DFT results

Ti3Mo3Al2 (R32), (10-10) surface plane, film thickness 10.2 Å
functional: TM
remark: doubtful: it includes the strain energy of another functional's geometry
γ_surf: 2.59 J m-2